1. BAs [F-43m], in shear on (111) along [11-2], other stresses relaxed: r2SCAN meta-GGA length of the most stretched B–As bond at 17.5% shear strain 2.106 Å, length of the most stretched B–As bond at 21% shear strain 2.119 Å, length of the most stretched B–As bond at 24.5% shear strain 2.132 Å, length of the most stretched B–As bond at 28% shear strain 2.147 Å, length of the most stretched B–As bond at 31.5% shear strain 2.163 Å, length of the most stretched B–As bond at 35% shear strain 2.180 Å